{"formula": "IrSe2", "sg": "Pnma", "xc": "MS2", "heat of formation [eV atom⁻¹]": -0.3}
{"formula": "TbB4", "sg": "P4/mbm", "xc": "PBE0", "heat of formation [eV atom⁻¹]": -0.7}